1. orthorhombic Sc3GeS2 [Immm, No. 71]: SevenNet-0 (machine-learned potential) mean atomic volume 19.0 Å3/atom
2. triclinic ordered Si0.5Ge0.5SeS [P1, No. 1], 1 + 1 superlattice: HSE06+D3 mean atomic volume 27.0 Å3/atom
3. tetragonal CoNbTa [P4/nbm, No. 125], 2 + 2 superlattice: GGA-PBEsol mean atomic volume 15.1 Å3/atom
4. Ni3Li [Pm-3m]: SCAN+rVV10 mean atomic volume 10.3 Å3/atom